Simulation summary

When the reaction [C4H9O3P]H* + HfI4 → [C4H9O3P]HfI3* + HI at a full inhibitor layer of butylphosphonic acid (bound by BuPO3H2 + OH* → PC4H10O3* + H2O; 3.4 per nm²) on amorphous SiO2 film surface with an areal OH density of 4.1/nm² (1.45 nm² cell) is calculated with r2SCAN+rVV10 (remark: one patch of a glass that a learned potential made; the slab has a lower form), the Bader charge of the reacting H atom at the transition state is 0.31 e, the Bader charge of the reacting O atom at the transition state is -1.48 e, the Bader charge of the reacting Hf atom at the transition state is 2.32 e and the Bader charge of the reacting I atom at the transition state is -0.32 e.
We ran HSE06-D3(BJ)//r2SCAN+rVV10 with a ωB97M-V cluster correction on the etch step H2O2(g) → H2O (near the surface, with no covalent bond to it) + O (on a further Si and its neighbour Si), with the surface's Si-Si parted (the first reaction of H2O2 near the Si-Si dimer bond of (*Si)2(*SiH)SiH; biaxially strained by +2%) on H-terminated Si(100)-(2×1) (one H per dimer atom) (1.23 nm² cell) (remark: not checked against measurements) and found that its adsorption energy before reaction (negative if bound) is -0.27 eV and its reaction energy (from the separated reactants to the product) is -5.15 eV.
When AlH2 adsorbed on Mo(110) is calculated with r2SCAN+rVV10//rev-vdW-DF2 (remark: the same calculation in rev-vdW-DF2 missed its lab check; some starts fell apart, so it may be short-lived), the formation energy (against Al(s) and H2(g)) is -1.45 eV.
We ran HISS on an O vacancy with added H near the interface of amorphous Al2O3 on amorphous InGa3Zn2O8 (0.3 Å into the amorphous InGa3Zn2O8 from interface 1) (remark: one site in one model; one charge is only metastable; the passivant doesn't stay bonded at the defect; includes a wider rearrangement of the stack; its depth differs with its charge; the same calculation in HSE06 missed its lab check) and found that its transition level above valence band of amorphous InGa3Zn2O8 (+3/+2) is 5.95 eV.
When 1-hexene adsorbed on NH2/NH-terminated amorphous Si3N4 (4.3 NH2/nm², 4.3 NH/nm²) (1.16 nm² cell) is calculated with transition-state theory on optB88-vdW//r2SCAN+rVV10 (remark: not checked against measurements; one patch of a glass that a learned potential made; the slab has a lower form), the Arrhenius activation energy of molecular desorption (250 °C) is 0.69 eV, the log10 of the rate constant of molecular desorption in s⁻¹ (150 °C) is 8.5, the log10 of the rate constant of molecular desorption in s⁻¹ (250 °C) is 10.1, the log10 of the rate constant of molecular desorption in s⁻¹ (350 °C) is 11.1 and the log10 of the rate constant of molecular desorption in s⁻¹ (450 °C) is 11.9.
We ran rev-vdW-DF2 on the band of the Mo-Cl stretch of Cl bonded to Mo (2 modes per cell) at the reacting site after the step O-H* + MoCl5 → O-MoCl4* + HCl on hydroxylated α-Al2O3(0001) surface with 15.3 bridging OH groups per nm² (1.4 nm² cell) (remark: such values missed their lab check in r2SCAN+rVV10; the product may have lower forms; less sure, as it couples to atoms that were held) and found that its harmonic wavenumber (intensity-weighted mean) is 344 cm-1.
When a free-standing cubic (P-43m) HfO2(111) slab with 5 cation layers (at +1.5% biaxial strain, bare, held to its symmetry) is calculated with one-shot HSE06 on r2SCAN+rVV10 orbitals and geometries (remark: this method missed its lab check; keeps its phase only while its symmetry is held; the k-mesh can miss a band edge), the ionisation energy (from the bulk band edge, polarization's positive face) is 8.29 eV and the ionisation energy (from the bulk band edge, polarization's negative face) is 8.25 eV.
We ran HSE06 (relaxed in HSE06) on low-density amorphous InGaZnO4 (mass density 4.75 g/cm³) containing an H_i defect (mean over sites) (remark: a learned potential made the glass; probably too shallow; only 16 of 32 sites gave a value; leaves out levels buried in the valence band, so may be too shallow) and found that its filled Kohn-Sham level of H relative to the conduction band minimum (charge -1) is -2.16 eV.